Simulation summary

When interstitial O near the interface of amorphous ZrO2 on amorphous Al2O3 (1.2 Å into the amorphous Al2O3 from interface 2, bonded to 1 Al + 1 O + 1 Zr at charge 0, bonded to 2 Al + 1 Zr at charge -2) is calculated with HSE06 (remark: one site in one model; the defect moves or rebonds away from this site; its depth differs with its charge), the net magnetic moment (spin only) in charge state -2 is 0.00 μB, the shortest interatomic distance from the O atom to a bonded neighbour, Al, charge state -2 is 1.857 angstrom and the Q(O) from IAO analysis, charge state -2 is -0.81 e. We ran HSE06 on an O vacancy near the interface of amorphous Al2O3 on ZnO(11-20) (5.3 Å into the amorphous Al2O3 from interface 1, at a site bonded to 3 Al) (remark: one site in one model) and found that its net magnetic moment (spin only) in charge state +2 is 0.00 μB and its smallest Al-Al interatomic distance across the vacant site (charge state +2) is 3.32 angstrom. We ran HSE06 on C on O's site with added H near the interface of amorphous Al2O3 on β-Ga2O3(-201) (0.8 Å into the β-Ga2O3 from interface 1) (remark: one site in one model) and found that its net magnetic moment (spin only) in charge state -1 is 0.00 μB. We ran HSE06 on an O vacancy with 2 N in place of 2 O beside it near the interface of Al2O3 on cation-terminated In0.5Ga0.5As(001) (0.1 Å into the In0.5Ga0.5As from interface 1, the upper cation-terminated (001) face of In0.5Ga0.5As against Al2O3) (remark: one site in one model) and found that its net magnetic moment (spin only) in charge state +1 is 1 μB and its Hirshfeld spin moment of the N atom carrying the most spin, charge state +1 is 0.66 μB. When a Ga dangling bond (backed by three N) with Mg in place of the Ga near the interface of SiO2 on the polar faces of GaN (0.6 Å into the GaN from interface 1, the Ga face, (0001), of GaN against SiO2) is calculated with HSE06 (remark: one site in one model), the net magnetic moment (spin only) in charge state 0 is 0.00 μB, the shortest interatomic distance from the Mg atom to a bonded neighbour, N, charge state 0 is 1.990 angstrom and the Q(Mg) from IAO analysis, charge state 0 is 1.64 e. We ran HSE06 on the H-decorated V_O near the interface of SiO2 on Si0.75Ge0.25(001) strained to match Si (0.3 Å into the Si0.75Ge0.25 from interface 1) (remark: one site in one model) and found that its net magnetic moment (spin only) in charge state -1 is 0.00 μB, its shortest interatomic distance from the H atom to a bonded neighbour, Si, charge state -1 is 1.483 angstrom and its Q(H) from IAO analysis, charge state -1 is -0.12 e. We ran RPBE-D3(0) on r2SCAN+rVV10 geometries on a free-standing graphene sheet with one F atom on it and a V6 pore (one missing hexagon) whose 6 edge atoms are replaced by O (at the transition state for passing through) (remark: an electronic state is unsure; the spin state depends on the k-mesh) and found that its total magnetic moment is 0.54 μB. We ran HSE06 on substitutional zinc (Zn_Hf) near the interface in an amorphous HfO2-on-InGaZn4O7 stack, both layers amorphous (1.0 Å into the amorphous HfO2 from interface 2, at a site bonded to 7 O) (remark: one site in one model) and found that its net magnetic moment (spin only) in charge state -1 is 1 μB, its shortest interatomic distance from the Zn atom to a bonded neighbour, O, charge state -1 is 1.973 angstrom, its Q(Zn) from IAO analysis, charge state -1 is 1.52 e and its Hirshfeld spin moment of the O atom carrying the most spin, charge state -1 is 0.50 μB. We ran HSE06 on H_i at the Si3N4/GaN interface for both polarities of GaN (2.7 Å into the amorphous Si3N4 from interface 1, the Ga face, (0001), of GaN against Si3N4, bonded to 1 N at charge +2, bonded to 1 Si at charge -1) (remark: one site in one model; the defect moves or rebonds away from this site) and found that its net magnetic moment (spin only) in charge state +1 is 0.00 μB, its shortest interatomic distance from the H atom to a bonded neighbour, N, charge state +1 is 1.038 angstrom and its Q(H) from IAO analysis, charge state +1 is 0.31 e. When a Ga vacancy near the interface of pseudomorphic Al0.25Ga0.75N on GaN(0001) (4.2 Å into the GaN from interface 2, the N face, (000-1), of GaN against Al0.25Ga0.75N, at a site bonded to 4 N) is calculated with HSE06 (remark: one site in one model; the defect moves or rebonds away from this site), the net magnetic moment (spin only) in charge state +4 is 1 μB, the smallest N-N interatomic distance across the vacant site (charge state +4) is 1.43 angstrom and the Hirshfeld spin moment of the N atom carrying the most spin, charge state +4 is 0.41 μB. We ran HSE06-D3(BJ) on r2SCAN+rVV10 geometries on one He atom on free-standing monolayer 1H-MoS2 with a vacancy of one Mo and three of its S neighbours (cut from the upper face) (at the transition state for passing through) (remark: the defect has reconstructed, with an atom moved to another site) and found that its total magnetic moment is 2 μB, its largest counter-aligned local moment, magnitude within its PAW sphere is 0.57 μB, its maximum atomic magnetic moment, absolute value integrated over the PAW sphere is 0.77 μB and its calculated Eg at Γ (77-atom periodic sheet) is 0.75 eV. When H interstitial near the Si(001) interface with HfSiO4 (4.1 Å into the amorphous HfSiO4 from interface 2, the lower (001) face of Si against HfSiO4, bonded to 1 O at charge +1, bonded to 1 Hf + 1 Si at charge -1) is calculated with HSE06 (remark: one site in one model), the net magnetic moment (spin only) in charge state +1 is 0.00 μB, the shortest interatomic distance from the H atom to a bonded neighbour, O, charge state +1 is 0.967 angstrom and the Q(H) from IAO analysis, charge state +1 is 0.41 e.